Simulation summary

tetragonal WO3 [P4/ncc], +2% biaxial strain in the (001) plane, other dimensions held by DFT-r2SCAN (remark: doubtful) => shortest O nearest-neighbour distance 1.740 Å
CaCdAl8O14 [C2] by DFT-r2SCAN => shortest O nearest-neighbour distance 1.727 Å, largest O–ligand distance in the first coordination shell 1.801 Å